Calculated properties

| compound | symmetry | case | theory | result |
|---|---|---|---|---|
| AgCdAlS3 | Cm | - | DFT-PBEsol | shear modulus (VRH average) 19.02 GPa; VRH-averaged elastic modulus E 52.20 GPa; Hill-averaged Poisson ratio 0.372; isotropic aggregate VP 4.650 km/s; aggregate shear-wave velocity VS 2.099 km/s |
| RuIr2 | Cmcm | fixed RuCu2 cell | DFT-r2SCAN | density of states within about 0.4 eV of the Fermi energy 0.834 states/eV per atom; free-carrier plasma energy averaged over all directions 9.106 eV; ρ0λ averaged over transport directions 4.307 10⁻¹⁶ Ω m² |